According to r²SCAN, an additional N atom in a-Ti₄₂Si₈N₅₀ (in one cell, at the highest saddle of the easiest endless path, with nearby atoms Ti 1.89, Ti 1.99, Si 2.21 Å away, without zero-point energy) (remark: not checked against measurements; exchange with the host's own atoms wasn't searched, and may be easier; for H in metallic glasses such barriers are mostly above the measured ones; a learned potential made the glass) has an activation energy of permeation (per atom, from N2 gas) of 1.32 eV.
According to r²SCAN on r²SCAN+rVV10 geometries, a slab model of the orthorhombic Pca21 HfO₂ (010) surface (free-standing, 6 cation layers) (pristine surfaces, 1×2 in-plane supercell, bulk polarization along c) (remark: not checked against measurements) has a surface energy (mean of both faces) of 2.08 J/m², an energy relative to the bulk monoclinic (P21/c) phase of 631.2 meV per cation, an energy of the crystal that it was cut from relative to the bulk monoclinic (P21/c) phase of 61.7 meV per cation and a magnitude of the difference between its faces' vacuum levels of 0.00 eV.
At the transition-state theory with Eckart tunneling on r²SCAN-D4//ωB97X-D3(BJ) level, the gas-phase ligand exchange RhCl(PF3)2 + Si2H6 → RhH(PF3)2 + SiH3SiH2Cl (remark: not checked against measurements; overstated, as the saddle lies below the reactants; the pair may be trapped as a complex) shows a log10 of the rate constant in cm³ molecule⁻¹ s⁻¹ (100 °C, high-pressure limit) of -11.5, a log10 of the rate constant in cm³ molecule⁻¹ s⁻¹ (200 °C, high-pressure limit) of -10.8, a log10 of the rate constant in cm³ molecule⁻¹ s⁻¹ (300 °C, high-pressure limit) of -10.4 and a log10 of the rate constant in cm³ molecule⁻¹ s⁻¹ (400 °C, high-pressure limit) of -10.5.
At the RPBE//rev-vdW-DF2 level, the reaction acac* → CH3C(CH)O* + CH3CO* on Cu(111) (acac: acetylacetonate) shows an activation barrier from the adsorbed reactant of 1.49 eV.